DFT results

MACE-MPA-0 (machine-learned potential) gives Zr3Pd2In [P4/mmm] a volume of 20 Å3/atom. r2SCAN predicts that K2AuBr4 [P4/mmm] has a volume of 34 Å3/atom. MACE-MPA-0 (machine-learned potential) predicts that CrMoFe [Cmmm] has a volume of 13 Å3/atom. PBEsol predicts that Cd4HgSeTe4 [Imm2] has a volume of 33 Å3/atom.